Simulation summary

Q: What does r2SCAN+rVV10 give for a-Sb16Te84 (remark: a learned potential made the glass)?
A: The harmonic vibrational heat capacity per unit mass at 500 K is 0.195 J/(g K) and the harmonic vibrational heat capacity per unit mass at 600 K is 0.196 J/(g K).